Calculated properties

compound & system & method & remark & shortest pseudocubic lattice parameter [Å] & second-longest pseudocubic lattice parameter [Å] & maximum pseudocubic lattice parameter [Å] \\
\hline
antipolar orthorhombic (Pbca) Hf0.5Zr0.5O2 with N on 3.12% of the anion sites and F on 3.12% of the anion sites & fully relaxed, single Hf$_{16}$Zr$_{16}$O$_{60}$N$_{2}$F$_{2}$ SQS & PBEsol & not checked against measurements & 5.016 & 5.076 & 5.233 \\
polar Pca2₁ ZrO$_{2}$ containing Ga on 6.25% of cation sites together with compensating O-site vacancies on 1.56% of O sites & Zr$_{30}$Ga$_{2}$O$_{63}$ SQS supercell, one configuration, matched to the polar phase's (111) plane at +1% biaxial strain, own lowest-energy orientation & r2SCAN+rVV10 & not checked against measurements & 5.064 & 5.086 & 5.289 \\
antipolar orthorhombic (Pbca) ZrO2 with Tb on 18.8% of the cation sites and compensating vacancies on 4.69% of the O sites & stress-free, one quasi-random Zr26Tb6O61 cell & r²SCAN & not checked against measurements; the antipolar phase is strongly distorted; a more distorted form of the stress-free antipolar phase is lower & 5.119 & 5.181 & 5.280 \\
tetragonal (P42/nmc) HfO2 with Ba on 6.25% of the cation sites and W on 6.25% of the cation sites & stress-free, one quasi-random Hf28Ba2W2O64 cell & LDA & not checked against measurements; the tetragonal cell is distorted, and is tetragonal only on average & 5.070 & 5.093 & 5.138 \\
polar orthorhombic (Pca21) Hf0.5Zr0.5O2 with Al on 6.25% of the cation sites and compensating vacancies on 1.56% of the O sites & clamped to the polar phase's (001) plane at +1% biaxial strain, in its own lowest orientation, one quasi-random Hf15Zr15Al2O63 cell & PBEsol & not checked against measurements & 4.990 & 5.065 & 5.283 \\
La-doped antipolar orthorhombic Pbca HfO$_{2}$ with 12.5% La on the cation sites and 3.12% charge-compensating O vacancies on the O sites & Hf$_{28}$La$_{4}$O$_{62}$ SQS supercell, one configuration, matched to the polar phase's (001) plane at +2% biaxial strain, own lowest-energy orientation & LDA & not checked against measurements & 4.951 & 5.150 & 5.315 \\
Sc-doped antipolar orthorhombic Pbca HfO$_{2}$ with 6.25% Sc on the cation sites and 1.56% charge-compensating O vacancies on the O sites & Hf$_{30}$Sc$_{2}$O$_{63}$ SQS supercell, one configuration, matched to the polar phase's (111) plane at 0% biaxial strain, own lowest-energy orientation & PBEsol & not checked against measurements & 5.003 & 5.053 & 5.225 \\
La-doped antipolar orthorhombic Pbca Hf$_{0.5}$Zr$_{0.5}$O$_{2}$ with 12.5% La on the cation sites and 3.12% charge-compensating O vacancies on the O sites & Hf$_{14}$Zr$_{14}$La$_{4}$O$_{62}$ SQS supercell, one configuration, matched to the polar phase's (111) plane at +2% biaxial strain, own lowest-energy orientation & PBEsol & not checked against measurements & 5.124 & 5.188 & 5.303 \\
antipolar orthorhombic (Pbca) HfO2 with Ca on 3.12% of the cation sites, compensating vacancies on 1.56% of the O sites and uncompensated vacancies on 3.12% of the O sites & stress-free, one quasi-random Hf31CaO61 cell & LDA & not checked against measurements & 4.947 & 5.001 & 5.177 \\
Ca-doped antipolar orthorhombic Pbca ZrO$_{2}$ with 6.25% Ca on the cation sites and 3.12% charge-compensating O vacancies on the O sites & Zr$_{30}$Ca$_{2}$O$_{62}$ SQS supercell, one configuration, matched to the polar phase's (111) plane at 0% biaxial strain, own lowest-energy orientation & r²SCAN & not checked against measurements & 5.062 & 5.143 & 5.273 \\
tetragonal P42/nmc ZrO$_{2}$ with Y and V substituting 6.25% and 6.25% of the cations, respectively & fully relaxed, single Zr$_{28}$Y$_{2}$V$_{2}$O$_{64}$ SQS & r²SCAN & not checked against measurements & 5.101 & 5.127 & 5.224 \\
antipolar orthorhombic (Pbca) ZrO2 with Sr on 6.25% of the cation sites and compensating vacancies on 3.12% of the O sites & clamped to the polar phase's (001) plane at +2% biaxial strain, in its own lowest orientation, one quasi-random Zr30Sr2O62 cell & LDA & not checked against measurements & 4.951 & 5.122 & 5.338 \\
Mg,Mo:HfO$_{2}$, orthorhombic Pbcn, 3.12% Mg + 3.12% Mo on cation sites & fully relaxed, single Hf$_{30}$MgMoO$_{64}$ SQS & LDA & not checked against measurements & 4.869 & 5.139 & 5.640 \\
ZrO$_{2}$, polar orthorhombic phase (Pca21) & epitaxially strained to the (101) plane of the polar phase at +3% biaxial strain, in its own lowest-energy orientation & r²SCAN & not checked against measurements & 5.100 & 5.224 & 5.316 \\
lanthanum and chlorine co-doped monoclinic ZrO$_{2}$ (P21/c) with cation-site and anion-site dopant fractions of 6.25% and 3.12% respectively & fully relaxed, single Zr$_{30}$La$_{2}$O$_{62}$Cl$_{2}$ SQS & LDA & not checked against measurements & 5.126 & 5.233 & 5.267 \\
antipolar orthorhombic (Pbca) ZrO2 with Y on 3.12% of the cation sites and H on 1.56% of the anion sites & stress-free, one quasi-random Zr31YO63H cell & r²SCAN & not checked against measurements & 5.052 & 5.108 & 5.273 \\